Simulation summary

hydroxylated hexagonal La2O3(0001), with 10.0 OH per nm², band of the bend of OH bonded to two La (the highest in wavenumber of 3 such; one mode per cell) at the reacting site before the step O-H* + HfCl4 → O-HfCl3* + HCl, 1.2 nm² cell / DFT-PBEsol (remark: not checked against measurements; one of several forms of this termination; rough, from few k-points) / infrared intensity (per cell, summed over both in-plane directions) 220 km/mol
bare InP(110), band of the umbrella of CH3 bonded to N (mixed with the antisymmetric deformation of CH3 bonded to Si; 2 modes per cell) at the reacting site after the step SiMe3(NMe2) → SiMe3* + NMe2*, in-plane cell area of 1.5 nm² / rev-vdW-DF2 (remark: not checked against measurements; the product may have lower forms) / infrared intensity (per cell, field normal to the surface) 4.8 km/mol
hydroxylated α-cristobalite SiO₂(101) (single silanols, 4.9 OH/nm²), band of the Si-O stretch of OH bonded to Hf and Si (one mode per cell) at the reacting site after the step Hf-O-H* + SiH3(NiPr2) → Hf-O-SiH3* + HNiPr2 (earlier: HfCl4 binds at O-H and loses Cl as HCl, then H2O replaces the grafted group's Cl with OH, releasing HCl (three times)), in-plane cell area of 1.6 nm² / rev-vdW-DF2 (remark: not checked against measurements; the product may have lower forms) / infrared intensity (per cell, field normal to the surface) 83 km/mol
clean (111) surface of rhodium, band of the antisymmetric C-H stretch of CH3 bonded to two Rh (one mode per cell) at the reacting site before the step Me* + H* → CH4 (earlier: CH4 dissociates at a bond to H), in-plane cell area of 1.0 nm² / r²SCAN+rVV10 (remark: not checked against measurements) / infrared intensity (per cell, field normal to the surface) 0.0 km/mol
clean (0001) surface of ruthenium, band of the C-O stretch of O bonded to C and Ru (the higher in wavenumber of 2 such; one mode per cell) at the reacting site before the step W(CO)5* → W(CO)4* + CO* (earlier: W(CO)6 dissociates at its bond to CO), in-plane cell area of 1.0 nm² / DFT-PBEsol (remark: not checked against measurements) / infrared intensity (per cell, field normal to the surface) 1.4 km/mol
bare Mo(110), band of the symmetric C-H stretch of CH3 bonded to three Mo (one mode per cell) at the reacting site before the step Me* → CH2* + H* (earlier: Me is adsorbed alone), 1.1 nm² cell / rev-vdW-DF2 (remark: not checked against measurements) / infrared intensity (per cell, field normal to the surface) 0.3 km/mol
(0001) face of beta-Si₃N₄ carrying 6.0 NH₂ sites and 6.0 NH sites per nm², band of the bend of NH bonded to two Si (2 modes per cell) at the reacting site before the step Ru(dmbd)(CO)3 → Ru(dmbd)(CO)2* + CO (dmbd = 2,3-dimethylbutadiene), in-plane cell area of 1.5 nm² / DFT-PBEsol (remark: not checked against measurements) / infrared intensity (per cell, field normal to the surface) 20 km/mol
clean (110) surface of tungsten, band of the antisymmetric W-C stretch of C bonded to O and three W (mixed with the skeletal bend at C bonded to O and three W; the lower in wavenumber of 2 such; one mode per cell) at the reacting site after the step Mo(CO)6 → Mo(CO)5* + CO*, in-plane cell area of 1.1 nm² / r²SCAN+rVV10 (remark: not checked against measurements; the product may have lower forms) / infrared intensity (per cell, field normal to the surface) 0.4 km/mol
surface-hydroxylated α-Al₂O₃(0001) with bridge-bonded OH at an areal density of 15.3 nm⁻², band of the bend of CH bonded to two C and Hf (mixed with the C-C stretch of CH bonded to two C; C-C stretch of CH3 bonded to C; the 3rd highest in wavenumber of 8 such; one mode per cell) at the reacting site after the step O-H* + Hf(MeCp)2Me(OMe) → O-Hf(MeCp)2(OMe)* + CH4, in-plane cell area of 1.4 nm² / r²SCAN+rVV10 (remark: not checked against measurements; the product may have lower forms) / infrared intensity (per cell, field normal to the surface) 1.1 km/mol
clean Si(001)-2×1, band of the scissor of PH2 bonded to Si (one mode per cell) at the reacting site after the step PH3(g) → PH2* + H* (at the two atoms of one dimer (bare Si and bare Ge)), 2.4 nm² cell / r²SCAN+rVV10 (remark: not checked against measurements; the product may have lower forms) / infrared intensity (per cell, field normal to the surface) 2.1 km/mol
bare Ir(111), band of the rock of CH3 bonded to C (mixed with the wag of CH2 bonded to C and Ir; the 2nd highest in wavenumber of 3 such; 2 modes per cell) at the reacting site after the step ZnEt* → Zn* + Et* (earlier: ZnEt2 dissociates at its bond to Et), 1.0 nm² cell / DFT-PBEsol (remark: not checked against measurements; the product may have lower forms) / infrared intensity (per cell, field normal to the surface) 2.1 km/mol
HfO₂ (amorphous, surface OH: 6.7 nm⁻²), band of the O-H stretch of OH bonded to two Hf (one mode per cell) at the reacting site before the step O-H* + SiMe3(NMe2) → O-SiMe3* + HNMe2, in-plane cell area of 1.2 nm² / rev-vdW-DF2 (remark: not checked against measurements; one small patch, and a learned potential made the glass) / infrared intensity (per cell, field normal to the surface) 43 km/mol
clean (1̄11) surface of ZrO₂ in the monoclinic phase, band of the antisymmetric Zr-O stretch of O bonded to Hf and three Zr (mixed with the Zr-O stretch of O bonded to Hf and two Zr; one mode per cell) at the reacting site after the step HfCl3* → HfCl2* + Cl* (earlier: HfCl4 dissociates at its bond to Cl), in-plane cell area of 1.3 nm² / r²SCAN+rVV10 (remark: not checked against measurements; the product may have lower forms; less sure, as it couples to atoms that were held) / infrared intensity (per cell, field normal to the surface) 0.5 km/mol
InGaZnO₄ (amorphous, surface OH: 6.9 nm⁻²), band of the torsion of OH bonded to Ga (one mode per cell) at the reacting site before the step O-H* + Si2Cl6 → O-Si(SiCl3)Cl2* + HCl (SiCl3 = trichlorosilyl), in-plane cell area of 1.2 nm² / r²SCAN+rVV10 (remark: not checked against measurements; one small patch, and a learned potential made the glass) / infrared intensity (per cell, field normal to the surface) 23 km/mol
bare InAs(110), band of the symmetric C-H stretch of CH3 bonded to Si (3 modes per cell) at the reacting site after the step SiMe3(NMe2) → SiMe3* + NMe2*, 1.6 nm² cell / DFT-PBEsol (remark: not checked against measurements; the product may have lower forms) / infrared intensity (per cell, field normal to the surface) 2.5 km/mol
AlN(10-10), with one NH2 on each top Al and one H on each top N, band of the rock of NH2 bonded to Al (mixed with the Al-N stretch of NH2 bonded to Al; 4 modes per cell) at the reacting site before the step N-H* + Hf(NMe2)4 → N-Hf(NMe2)3* + HNMe2, 0.9 nm² cell / rev-vdW-DF2 (remark: not checked against measurements; less sure, as it couples to atoms that were held) / infrared intensity (per cell, field normal to the surface) 71 km/mol